Crystal  System  Functional  Remark  Result
low-density a-InGaZnO₄ (ρ = 5.53 g/cm³)  In atom (bonded to 6 O; to 5 O without the defect; 2.60 Å from the defect) at interstitial H (charge +1; as a hydroxyl; nearest metals In at 2.6 Å, In at 2.7 Å, Zn at 2.8 Å, Zn at 3.0 Å and In at 3.1 Å)  r²SCAN  such values missed their lab check, which had only other elements; a learned potential made the glass  C_Q (e²qQ/h) of ¹¹⁵In -153 MHz; ηQ 0.59
transition state of the gas-phase oxidative addition MoCp2 + H2O → MoHCp2(OH)  singlet pathway  ωB97X-D3(BJ)  -  r_O–H (breaking bond) 1.33 Å; Mayer bond order (MBO) of the O–H bond being broken 0.36; forming Mo–O bond length 2.21 Å; forming-bond Mo-O Mayer BO 0.46; forming Mo–H bond length 1.75 Å; forming-bond Mo-H Mayer BO 0.51
SiO₂ (amorphous, OH surface density 4.1/nm²)  etch step (*O)2SiF2 + HBr(g) → (*O)SiBrF2 + *OH (HBr breaking the Si-O back bond; once the site has reacted with 1 HF), Si site with initial bond lengths Si-F 1.57, 1.58 Å and Si-O 1.60, 1.61 Å, breaking the 1.61 Å bond, 1.45 nm² cell  r²SCAN+rVV10  one patch of a glass that a learned potential made; one site of one small amorphous model; the surface is metastable, as it has a lower form; charges from the smooth valence density  Bader charge of the reacting Si atom at the transition state 3.22 e; Bader charge of the reacting O atom at the transition state -1.56 e; Bader charge of the reacting Br atom at the transition state -0.63 e; Bader charge of the reacting H atom at the transition state 0.62 e
Cl-covered Cu(111) at a coverage of 18.2 Cl atoms/nm², starting from the clean surface  removal of one surface atom as CuCl(g), 0.66 nm^2 surface supercell  rev-vdW-DF2//r²SCAN+rVV10  not checked against measurements; a rebuilt layer, which a real surface needn't reach; an upper bound; r2SCAN+rVV10's magnetism here may be an artefact  lowest removal energy found among the sites, with any ligands supplied by the surface 2.26 eV
Ta(NtBu)(NEt2)3 adsorbed on amorphous HfO2 with 6.7 OH per nm²  molecular adsorption, coverage 0.42 nm⁻²  r²SCAN+rVV10  one small patch, and a learned potential made the glass; at best metastable, as a reacted form is lower in r2SCAN+rVV10  sum of the net atomic Bader charges over the adsorbate 0.03 e; change in vacuum level on adsorption -0.08 eV
amorphous Al₂O₃ with a surface F density of 7.2 nm⁻²  aniline adsorbed, simulation cell cross-section 1.11 nm²  transition-state theory on ωB97M-V//r²SCAN+rVV10  not checked against measurements; includes a rearrangement of the surface; one patch of a glass that a learned potential made; the slab has a lower form  activation energy for molecular desorption from the Arrhenius equation at 250 °C 1.98 eV; log10[k_des,mol (s⁻¹)] at 150 °C -5.3; log10[k_des,mol (s⁻¹)] at 250 °C -0.8; log10[k_des,mol (s⁻¹)] at 350 °C 2.2; log10[k_des,mol (s⁻¹)] at 450 °C 4.4
diamond cubic elemental silicon  substitutional boron atom adjacent to a substitutional gold atom (B_Si–Au_Si), charge 0, spin 1, about C1 symmetry, nucleus: Si with 3 Si at 2.34 to 2.38 Å and 1 Au at 2.48 Å, 4.06 Å from the atom with the most spin  r²SCAN on HSE06 geometries  the ground state is unsure  ∫(ρ↑ − ρ↓) dV over the atom's Voronoi cell 0.200 electrons
isolated Ag adatom on Ru(0001)  -  RPBE  the same calculation in r2SCAN+rVV10 missed its lab check on barriers  activation energy for adatom hopping along the easiest direction 0.055 eV
pristine Mo(110)  butanethiol adsorbed, 10 Pa gas pressure, 1.12 nm² cell  transition-state theory on r²SCAN+rVV10  -  log10 θ_mol,eq (fractional, non-reactive) at 250 °C 0.0
Mg-Hf co-doped wurtzite GaN with 8.33% Mg and 8.33% Hf on the cation sites  (0001) film, +2% epitaxial strain, one Ga₄₀Mg₄Hf₄N₄₈ SQS supercell  r²SCAN+rVV10  not checked against measurements  kt² 7.4 %